Within r2SCAN+rVV10, an isolated slab with 8 metal-atom layers built from bulk ferroelectric Pca21 HfO2 in the (110) orientation (polar c axis, 1 O adsorbed as peroxide per 36 Å² cell on each surface) (remark: not checked against measurements) is found to have an effective coordination number in cation layer 1 (counted from the surface, mean of both faces) of 5.9, an effective coordination number in cation layer 2 (counted from the surface, mean of both faces) of 6.5, an effective coordination number in cation layer 3 (counted from the surface, mean of both faces) of 6.8 and an effective coordination number in cation layer 4 (counted from the surface, mean of both faces) of 6.8.